Calculated properties

CuHg2InTeS3 (P1, triclinic)
functional: HISS+SOC
calculated band gap: 1.05 eV

half-Heusler TiPtGe
functional: M11
calculated band gap: 5.95 eV